First-principles data

Compound; Space group; System; Theory; Remark; Surface energy [J/m2]
tetragonal BaY4In5(110); P4/mmm; 8.0 Å thick film; SOGGA; doubtful: it includes the strain energy of another functional's geometry; 0.95
BaSrMgAs2; Cmc21; (100) surface, 9.0 Å film; PET-MAD-S 1.6 (machine-learned potential); -; 0.88